DFT results

According to r²SCAN+rVV10, orthorhombic intermetallic Ca₂In (space group Pnma) has a net spin moment of 0.00 μB/atom.